Simulation summary

formula; symmetry; functional; remark; excess enthalpy over a mechanical mixture of Immm BaPb4Te5 and Immm BaPb4S5 [meV per atom]
Pb4BaTe2S3; No. 44; PET-OMat-S (machine-learned potential); doubtful: the cell and its end members may not have kept one structure; 36.99
Pb4BaTe4S; No. 71; r2SCAN meta-GGA; -; 13.64